Computed values

OH⁻-mediated Hf–O bond scission in the HfO<sub>2</sub> model cluster Hf(OH)<sub>3</sub>-OHf(OH)<sub>3</sub> in water, microsolvated by 4 additional H2O, c(etchant) = 1 mol/L, bond hydrolysis; ωB97M-V/SMD//B3LYP-D4 (remark: this method missed its lab check; includes the metal's uptake of water; the metal may hold too few waters; forms with a further bridge, which can be much lower, were left out); G(reactant complex) − G(separated reactants) at 25 °C: -119.6 kJ mol⁻¹; Gibbs energy of the activated complex for hafnium–oxygen bond rupture minus that of the isolated reactants at 25 °C: -64.5 kJ mol⁻¹; free energy of the product complex with respect to the isolated reactants at 25 °C: -99.4 kJ mol⁻¹
aqueous-phase rupture of the Ge–O linkage in Ge(OH)<sub>2</sub>F-OSiH<sub>3</sub>, a cluster mimicking the oxide on SiGe, by HF in the presence of H<sub>3</sub>O⁺, 3 more waters included explicitly, 1 mol dm⁻³ etchant with its components already associated, proceeds associatively; ωB97M-V/SMD//B3LYP-D4 (remark: this method missed its lab check); G(reactant complex) − G(separated reactants) at 25 °C: 30.2 kJ mol⁻¹; free-energy difference at 25 °C (first intermediate, an adduct, minus separated reactants): 13.9 kJ mol⁻¹; relative Gibbs energy of the adduct INT2 (25 °C, separated reactants as zero): -3.8 kJ mol⁻¹; G<sub>rel</sub> of TS3 (Ge–O formation + H transfer, 25 °C, zero at isolated reactants): 26.8 kJ mol⁻¹; ΔG(INT3, adduct) vs. separated reactants at 25 °C: -8.5 kJ mol⁻¹; Gibbs free energy of the fourth transition state (2 H transfers) relative to the separated reactants at 25 °C: 8.2 kJ mol⁻¹